First-principles data

r2SCAN+rVV10 predicts that isolated iridium atom on a free-standing hexagonal BN monolayer with a quadruple vacancy, formed by removing one N atom and the three atoms bonded to it (remark: not checked against measurements; the atom falls into the opening, which then holds it; leaving the opening costs more) has a barrier to pass through the sheet from where it lands of 0.00 eV.
RPBE//rev-vdW-DF2 predicts that the reaction CH2CH(C)C(CCH)CHC* → CH2CHC(CCH)CHC* + C* on Ru(10-15) (remark: not checked against measurements) has a reaction energy (each species adsorbed separately) of -1.13 eV.
r2SCAN gives the Σ3 (55-1)/(117)[1-10] asymmetric tilt grain boundary in fluorite NiSi2 (remark: not checked against measurements) a grain boundary energy of 0.763 J/m² and an excess volume per area of 0.35 Å.
RPBE//rev-vdW-DF2 predicts that C2H5* dissociation to C2H4* + H* on Ni-terminated δ-Ni2Si(100) (cell axes ordered b < a < c) (remark: not checked against measurements) has a reaction energy (each species adsorbed separately) of -0.19 eV.
HSE06 on r2SCAN geometries predicts that a Zn atom (bonded to 4 O at 1.95 to 1.98 Å) in amorphous InGaZnO4 (cooled at 270 K/ps) (defect-free, quenched sample 6) (remark: such values missed their lab check; a learned potential made the glass) has a quadrupole coupling C_Q of ⁶⁷Zn of 8.2 MHz.
B2GP-PLYP-D3(BJ)//ωB97X-D3(BJ) predicts that the electron-induced dipolar dissociation of gaseous C2H3Cl into CHCl⁺ and CH2⁻ (parent molecule: chloroethylene) (remark: not checked against measurements) has a thermochemical threshold energy at 0 K of 15.50 eV.
HSE06 on r2SCAN+rVV10 geometries gives a free-standing Hf0.5Zr0.5O2 slab (parent phase: polar orthorhombic Pca21, orientation: (111), cation layers: 3) (polar axis: c, ordering: alternate Hf/Zr planes, supercell: 1×2, O²⁻ transferred from negative to positive face: 1 per 91 Å²) (remark: not checked against measurements; the k-mesh can miss a band edge) an ionisation energy (polarization's positive face) of 7.77 eV, an ionisation energy (polarization's negative face) of 7.58 eV, an electron affinity (polarization's positive face) of 2.42 eV, an electron affinity (polarization's negative face) of 2.22 eV and a calculated band gap (counting any surface states) of 5.36 eV.
r2SCAN+rVV10 gives w-AlN:Lu with Lu at 8.33% of cation sites ((0001) film, +3% biaxial strain, one Al44Lu4N48 SQS, single-domain) a clamped-ion piezoelectric constant e33 of -0.28 C/m², an internal-strain part of the piezoelectric constant e33 of 2.67 C/m² and a clamped-ion elastic constant C33 of 392 GPa.
r2SCAN gives Co (P63/mmc) (under a constant hydrostatic tension of 2 GPa) a lattice constant a of 2.476 Å and a lattice constant c of 4.027 Å.
r2SCAN+rVV10 predicts that the reaction Al* + 3 F* + SiH4(g) → AlHF2(g) + SiH3F(g) at the added Al atom (originally bonded to 5 F) on α-AlF3(01-12) with a single AlF3 ad-unit (1.92 nm² supercell) (remark: this method missed its lab check on which materials etch) has an overall reaction energy per atom removed of 3.98 eV.
HSE06 gives hafnium-site tungsten (WHf) in monoclinic HfO2 (P2_1/c, No. 14) (charge -2, spin 1, about C1 symmetry, nucleus: O with 3 Hf at 2.06 to 2.13 Å, 2.8 Å from the atom with the most spin) (remark: this charge is never the stable one) a net p spin on the atom (in its PAW sphere) of 0.011 electrons.
r2SCAN+rVV10 gives a single Rh adatom on Cu(100) a distance to the nearest Cu atom (at its lowest site) of 2.40 Å, a height above the clean surface's outermost atom (at its lowest site) of 1.56 Å, a Bader charge (at its lowest site) of -0.30 e and a magnitude of its Hirshfeld spin moment (at its lowest site) of 0.00 μB.